Calculated properties

According to r2SCAN+rVV10 with dielectric-dependent hybrid r2SCAN band edges, tetragonal InGaAs2(112) [zincblende (110)] with a cubic CdS(110) overlayer, fit 2 (remark: not checked against measurements) has a valence-band offset (CdS minus InGaAs2) of -1.69 eV and a conduction-band offset (CdS minus InGaAs2) of 0.33 eV. At the hybrid DFT (HSE06) level, I-42d CdSnP2(110) on I-42d CdGeAs2(110) (remark: not checked against measurements) shows a valence-band offset (CdSnP2 minus CdGeAs2) of -0.37 eV and a conduction-band offset (CdSnP2 minus CdGeAs2) of 0.38 eV. According to hybrid DFT (HSE06), cubic ZnTe(100) with a tetragonal CdSnAs2(100) overlayer, fit 2 (remark: not checked against measurements) has a valence-band offset (CdSnAs2 minus ZnTe) of 0.51 eV and a conduction-band offset (CdSnAs2 minus ZnTe) of -1.34 eV. At the r2SCAN+rVV10 with HSE06 band edges level, chalcopyrite CuAlTe2(001) with a tetragonal Sr3Ti2O7(001) overlayer shows a valence-band offset (Sr3Ti2O7 minus CuAlTe2) of -0.06 eV and a conduction-band offset (Sr3Ti2O7 minus CuAlTe2) of 1.28 eV.